{"formula": "clean Si0.5Ge0.5(100)-p(2×2) with buckled dimers", "case": "F atom (bonded to Si of the surface) of reacted WF6 (split into F5W (on Ge and Si) and F (on Si)), adsorbed at an areal density of 0.82/nm²", "xc": "r²SCAN+rVV10", "remark": "one random arrangement of the alloy; other products may be lower", "d(F–Si_surf) [Å]": 1.61, "perpendicular height above the outermost heavy atom of the adsorbate-free substrate [Å]": 1.0}
{"formula": "F–Si(100)(2×1) with one Si–F bond per dimer atom", "case": "F atom (bonded to Si of the surface; one of 2 alike) of reacted SF6 (split into F4S (with no bond to the surface) and 2 × F (on Si)), adsorbed at an areal density of 0.85/nm²", "xc": "r²SCAN+rVV10", "remark": "other products may be lower", "d(F–Si_surf) [Å]": 1.58, "perpendicular height above the outermost heavy atom of the adsorbate-free substrate [Å]": 0.0}